DFT results

DFT (PBEsol) predicts that CuHg₂GaSe₄ (I-4) has an elastic stiffness coefficient c44 of 29.32 GPa, a Voigt-Reuss-Hill Poisson ratio ν_VRH of 0.346, a polycrystalline longitudinal sound velocity of 3.514 km/s, a transverse acoustic velocity vT in polycrystalline form of 1.707 km/s and a Debye temperature from elastic constants of 195.7 K.
r2SCAN meta-GGA predicts that MoPd₂Au₂ (P-3m1) has a cell parameter a of 2.807 Å, a cell parameter along the c axis of 11.80 Å, a mass density of 14.49 g/cc and an average nearest-neighbor distance of 2.756 Å.
DFT (PBEsol) gives CaCu2 (Imma) (remark: without LO-TO splitting) a highest phonon wavenumber at q = 0 (without LO–TO splitting) of 218 cm-1.
optB88-vdW gives L10 VIr (P4/mmm) (remark: without LO-TO splitting) a highest phonon wavenumber at q = 0 (without LO–TO splitting) of 236 cm-1.